compound  case  theory  density of states within about 0.2 eV of the Fermi level [states/eV per atom]  mean Fermi velocity [10⁵ m/s]  energy relative to the unstrained cell [meV/atom]  shear stress [GPa]
B19 TiPt  shear strain of +1.12% between the [100] and [010] directions  HSE06  0.663  4.410  0.449  0.835